monoclinic hafnia (space group P2_1/c), Nb-on-Hf substitution next to a Mg-on-Hf substitution, charge -2, spin 1/2, about C1 symmetry, nucleus: Hf with 7 O at 2.06 to 2.27 Å, 3.28 Å from the atom with the most spin by PBEsol on HSE06 geometries (remark: hardly checked against measurements for such a metal; the isotropic part lacks core polarization) => A_iso(¹⁷⁷Hf) 10.2 MHz, ¹⁷⁷Hf anisotropic hyperfine parameter b (A∥ = a + 2b) 0.29 MHz